Calculated properties

r2SCAN on HSE06 geometries run on cubic Y2O3, defect pair of the O vacancy and Y-site Ge, charge -2, spin 1/2, on the Y site with 6 O at a mean 2.28 Å, about C1 symmetry, nucleus: Y with 5 O at 2.20 to 2.36 Å and 1 Ge at 2.94 Å, 2.94 Å from the atom with the most spin (remark: the isotropic part lacks core polarization) finished: isotropic ⁸⁹Y hyperfine coupling a = -45.3 MHz, axial ⁸⁹Y hyperfine coupling b (A∥ = a + 2b) = -3.64 MHz